Formula, Space group, System, Method, Result, experiment
Ni3Ag2CuSn2, "Pm, monoclinic", -, DFT-HSE06, calculated band gap 0.00 eV, -
zinc-blende MgSe, F-43m, -1.5% biaxial strain in the (001) plane, DFT-HSE06, "calculated smallest direct gap 3.647 eV; median energy of the optical transitions 7.406 eV; energy relative to the unstrained cell 1.871 meV/atom; mean in-plane stress, positive in tension -0.777 GPa", "unstrained MgSe (zinc blende, F-43m): band gap 4.05 eV (300 K)"
Cd4BeSTe4, "R3m, rhombohedral", -, PET-OMAD-S (machine-learned potential), shear modulus (Hill average) 16.28 GPa; Young's modulus (Hill average) 43.67 GPa; elastic constant C11 67.33 GPa; elastic constant C12 32.71 GPa; elastic constant C13 31.94 GPa; elastic constant C33 86.93 GPa, -
SrMg2Rh4Si4, "I-42m, tetragonal", at 5 GPa, PBEsol+DMFT, largest lasting moment of a d shell in the paramagnet 0.000 μB; largest instantaneous moment of a d shell 1.103 μB; mass enhancement of the quasiparticles 1.029, -